## CaMgAu2Si [I-4m2], on the lattice of CaMgAu2Al
HSE06 hybrid DFT results
calculated energy band gap: 0.0 eV

## Ga2B2AsPSb2 [C2, #5]
r2SCAN meta-GGA results
calculated energy band gap: 0.5 eV

## Pd5SnSe2 [I4/mmm, #139], +3% (001) biaxial strain, out-of-plane dimension fixed
HSE06+D3(BJ) results
calculated energy band gap: 0.0 eV

## 2H-ScCuO2 [P63/mmc, #194], shear strain of +3.38% between the [0001] and [11-20] directions
sX-LDA results
calculated energy band gap: 4.2 eV
expt.: unstrained ScCuO2 (phase not stated): optical gap = 3.3 eV

## ZnAg [P-3m1, #164]
DFT (PBEsol) results
calculated energy band gap: 0.0 eV
expt.: ZnAg (phase not stated): band gap = 0 eV (metallic, no gap)

## Sr4PbSe5 [I4/m, #87]
HSE06 hybrid DFT results
calculated energy band gap: 2.7 eV

## Zr2TaSe4Te2 [C2/m, #12]
DFT (PBEsol) results
calculated energy band gap: 0.0 eV

## CdHgTeSe [Cm, #8], lattice fixed to that of MgHgTeSe
PBEsol+U results
calculated energy band gap: 0.0 eV

## TaMnS4 [P2/m]
v2-sregTM results
calculated energy band gap: 0.0 eV

## Sr2EuAl [P4mm, #99]
r²SCAN+SOC results
calculated energy band gap: 0.0 eV

## Mg3ZnO4 [P4/mmm, #123], uniaxial strain ε = -3% along [100]
B1WC results
calculated energy band gap: 4.2 eV

## In2Ga4PAs5 [Pmm2], -1.2% uniaxial strain along [001]
GW (G0W0@r²SCAN) results
calculated energy band gap: 1.1 eV

## RhAg2 [I4/mmm, #139]
vdW-DF2 results
calculated energy band gap: 0.0 eV

## SnGeO4 [Cmmm], +1.5% biaxial strain in the (001) plane
PBEsol+SOC results
calculated energy band gap: 0.9 eV

## Ca2SnSe3 [P-3m1], on the lattice of Ca2SnS3
optB88-vdW results
calculated energy band gap: 1.5 eV

## CsCl-type TiCo, shear strain of +4.5% between the [001] and [110] directions
HSE06 hybrid DFT results
calculated energy band gap: 0.0 eV
expt.: unstrained TiCo (Pm-3m): band gap = 0 eV (a metal, no gap)

## MgCdPd3Si [R3m]
HSE03 results
calculated energy band gap: 0.0 eV

## Co4Mn3NiB4 [Amm2, #38]
PBEsol+DMFT results
calculated energy band gap: 0.0 eV

## Ba2FeTaO6 [Fm-3m, #225]
DFT (PBEsol) results
remark: not the ground state; doubtful: the gap is so narrow that the bands may be crossed or inverted
calculated energy band gap: 0.1 eV

## ScGaAl2N4 [P3m1, #156], uniaxial strain ε = -0.5% along [0001]
DFT (PBEsol) results
calculated energy band gap: 3.0 eV

## ZnLa2VO6 [R-3, #148]
DFT (PBEsol) results
calculated energy band gap: 0.0 eV

## layered hexagonal MgMoN2, -4.5% (10-10) biaxial strain, out-of-plane dimension fixed
r2SCAN meta-GGA results
calculated energy band gap: 0.9 eV

## Mg2Ge2P3As [C2, #5]
HISS results
calculated energy band gap: 2.3 eV

## ScZrRuIr [F-43m, #216]
HSE06 hybrid DFT results
calculated energy band gap: 0.0 eV